DFT results

Q: What does r2SCAN, for the best-conducting or the mean polarisation give for trigonal Y2CH2 (P-3m1, no. 164)?
A: The photon energy at which transitions between bands give an ε2 of 1 for the best-conducting or the mean polarisation is 0.80 eV.

Q: What does r2SCAN, for the best-conducting or the mean polarisation give for Heusler AlCu2Hf (Fm-3m, no. 225)?
A: The photon energy at which transitions between bands give an ε2 of 1 for the best-conducting or the mean polarisation is 0.49 eV.

Task: estimate the r2SCAN, for the best-conducting or the mean polarisation result for rhombohedral MoNbS4 (R3m, no. 160).
Answer: photon energy at which transitions between bands give an ε2 of 1 for the best-conducting or the mean polarisation 0.80 eV and energy of the lowest plasmon for the best-conducting or the mean polarisation 0.68 eV

Q: What does r2SCAN, for the best-conducting or the mean polarisation give for Sc2TiN3 (P-3m1)?
A: The photon energy at which transitions between bands give an ε2 of 1 for the best-conducting or the mean polarisation is 0.65 eV and the energy of the lowest plasmon for the best-conducting or the mean polarisation is 1.71 eV.

Task: estimate the r2SCAN, for the best-conducting or the mean polarisation result for cubic IrSr2 (Fm-3m, no. 225).
Answer: photon energy at which transitions between bands give an ε2 of 1 for the best-conducting or the mean polarisation 1.05 eV and energy of the lowest plasmon for the best-conducting or the mean polarisation 0.82 eV

Task: estimate the r2SCAN, for the best-conducting or the mean polarisation result for L21 Cu2InZr.
Answer: photon energy at which transitions between bands give an ε2 of 1 for the best-conducting or the mean polarisation 0.55 eV

Task: estimate the r2SCAN, for the best-conducting or the mean polarisation result for cubic rubidium hexaboride (RbB6) (Pm-3m, no. 221).
Answer: photon energy at which transitions between bands give an ε2 of 1 for the best-conducting or the mean polarisation 0.39 eV and energy of the lowest plasmon for the best-conducting or the mean polarisation 1.99 eV

Task: estimate the r2SCAN+rVV10, for the best-conducting or the mean polarisation result for cubic CuHfInPd (F-43m, no. 216).
Answer: photon energy at which transitions between bands give an ε2 of 1 for the best-conducting or the mean polarisation 0.34 eV

Q: What does r2SCAN, for the best-conducting or the mean polarisation give for DyCu4In (F-43m)?
A: The photon energy at which transitions between bands give an ε2 of 1 for the best-conducting or the mean polarisation is 0.64 eV.

Task: estimate the r2SCAN+rVV10, for the best-conducting or the mean polarisation result for monoclinic SbSe4Te (P2/m, no. 10).
Answer: photon energy at which transitions between bands give an ε2 of 1 for the best-conducting or the mean polarisation 0.41 eV

Q: What does r2SCAN, for the best-conducting or the mean polarisation give for hexagonal NaS3Sc2 (P63/mmc, no. 194)?
A: The photon energy at which transitions between bands give an ε2 of 1 for the best-conducting or the mean polarisation is 1.07 eV.

Task: estimate the r2SCAN, for the best-conducting or the mean polarisation result for Cs2Li2As (R-3m).
Answer: photon energy at which transitions between bands give an ε2 of 1 for the best-conducting or the mean polarisation 0.87 eV and energy of the lowest plasmon for the best-conducting or the mean polarisation 0.83 eV

Task: estimate the r2SCAN+rVV10, for the best-conducting or the mean polarisation result for rhombohedral InS2Sb (R-3m, no. 166).
Answer: photon energy at which transitions between bands give an ε2 of 1 for the best-conducting or the mean polarisation 1.13 eV

Q: What does r2SCAN, for the best-conducting or the mean polarisation give for MgAl5O8 (F-43m)?
A: The photon energy at which transitions between bands give an ε2 of 1 for the best-conducting or the mean polarisation is 0.79 eV and the energy of the lowest plasmon for the best-conducting or the mean polarisation is 1.83 eV.

Task: estimate the r2SCAN, for the best-conducting or the mean polarisation result for trigonal Ag3O (P-31m, no. 162).
Answer: photon energy at which transitions between bands give an ε2 of 1 for the best-conducting or the mean polarisation 0.34 eV

Q: What does r2SCAN+rVV10, for the best-conducting or the mean polarisation give for trigonal Al2Ge2Tb (P-3m1, no. 164)?
A: The photon energy at which transitions between bands give an ε2 of 1 for the best-conducting or the mean polarisation is 0.33 eV.

Task: estimate the r2SCAN, for the best-conducting or the mean polarisation result for tetragonal Ba4Nb9O18Zr (I4/mmm, no. 139).
Answer: photon energy at which transitions between bands give an ε2 of 1 for the best-conducting or the mean polarisation 0.42 eV

Task: estimate the r2SCAN+rVV10, for the best-conducting or the mean polarisation result for PaC (Fm-3m).
Answer: photon energy at which transitions between bands give an ε2 of 1 for the best-conducting or the mean polarisation 0.92 eV

Task: estimate the r2SCAN, for the best-conducting or the mean polarisation result for TmCu2Ge2 (I4/mmm).
Answer: photon energy at which transitions between bands give an ε2 of 1 for the best-conducting or the mean polarisation 0.37 eV

Q: What does r2SCAN, for the best-conducting or the mean polarisation give for rhombohedral In3Se4 (R-3m, no. 166)?
A: The photon energy at which transitions between bands give an ε2 of 1 for the best-conducting or the mean polarisation is 1.04 eV.

Q: What does r2SCAN+rVV10, for the best-conducting or the mean polarisation give for CaIn2Sb2 (P63/mmc)?
A: The photon energy at which transitions between bands give an ε2 of 1 for the best-conducting or the mean polarisation is 1.06 eV.

Task: estimate the r2SCAN, for the best-conducting or the mean polarisation result for orthorhombic As2Ga2Rb3 (Immm, no. 71).
Answer: photon energy at which transitions between bands give an ε2 of 1 for the best-conducting or the mean polarisation 1.81 eV and energy of the lowest plasmon for the best-conducting or the mean polarisation 0.74 eV

Task: estimate the r2SCAN, for the best-conducting or the mean polarisation result for La3Al2O7 (I4/mmm).
Answer: photon energy at which transitions between bands give an ε2 of 1 for the best-conducting or the mean polarisation 0.81 eV and energy of the lowest plasmon for the best-conducting or the mean polarisation 0.78 eV

Q: What does r2SCAN, for the best-conducting or the mean polarisation give for rhombohedral HgPSb (R3m, no. 160)?
A: The photon energy at which transitions between bands give an ε2 of 1 for the best-conducting or the mean polarisation is 1.13 eV and the energy of the lowest plasmon for the best-conducting or the mean polarisation is 0.54 eV.

Task: estimate the r2SCAN+rVV10, for the best-conducting or the mean polarisation result for rhombohedral InSb2Te4 (R-3m, no. 166).
Answer: photon energy at which transitions between bands give an ε2 of 1 for the best-conducting or the mean polarisation 0.33 eV

Task: estimate the r2SCAN, for the best-conducting or the mean polarisation result for rhombohedral Te4Y3 (R3m, no. 160).
Answer: photon energy at which transitions between bands give an ε2 of 1 for the best-conducting or the mean polarisation 0.69 eV